Computed values

Crystal & Symmetry & Case & expt. & Theory & Remark & Result \\
\hline
RbScTiO4 & P21/m & - & - & r2SCAN+rVV10 & - & formation energy from the elements -3.27 eV/atom \\
ThTc2O6 & R32, No. 155 & - & - & r²SCAN & - & density ρ 7.52 g/cm^3; energy relative to competing phases 180 meV atom⁻¹; cohesive energy (E_coh) 6.28 eV/atom \\
Sc4Sn3S12 & P2/m, No. 10 & - & - & HSE06 & - & calculated direct band gap 2.07 eV \\
BaMnO2 & I-42d, No. 122 & - & - & r2SCAN+U & - & formation energy from the elements -2.37 eV/atom \\
Ba4FeO5 & P1, No. 1 & - & - & r2SCAN+U & the magnetic order is undecided & maximum local magnetic moment 3.20 Bohr magnetons; net magnetization 0.00 T; lowest energy among non-FM spin configurations, referenced to FM 0.0 meV per magnetic atom \\
NaAuO2 & Pmmm & - & - & r²SCAN & - & formation energy from the elements -0.83 eV/atom \\
zinc thioaluminate (ZnAl2S4) & R3m, No. 160 & - & ZnAl2S4 (wurtzite, P63mc): density = 2.65 g/cm³ & HSEsol & - & calculated direct band gap 1.86 eV; density ρ 3.07 g/cm^3; energy relative to competing phases 144 meV atom⁻¹ \\
Ni7O8 & P-3m1, No. 164 & - & - & r2SCAN+U & - & cell volume per atom 9.5 Å³ per atom \\
BaSr2Hf2O7 & I4/mmm, No. 139 & - & - & PBE & - & density ρ 7.06 g/cm^3; energy relative to competing phases 11 meV atom⁻¹; cohesive energy (E_coh) 6.53 eV/atom \\
Cs4Mn5Fe3As8 & C222, No. 21 & - & - & r²SCAN & - & net magnetization 0.00 μB per atom \\
SmMnCoSi2 & I-4m2, No. 119 & double counting: fixed, kelvin: 600 & - & PBEsol+DMFT at 600 K with a fixed double counting & 4f levels left out & relative DMFT spectral weight of the magnetic ions at the poorer gap edge (taken as 0 for no gap or a gap set by a wide band) 0.0 % \\
Fr2HfCl6 & Fm-3m, No. 225 & - & - & HSEsol & - & net magnetization 0.00 μB per atom \\